[r2SCAN] AlMn3 in Fm-3m (remark: not the ground state): average Fermi velocity = 3.783 10⁵ m/s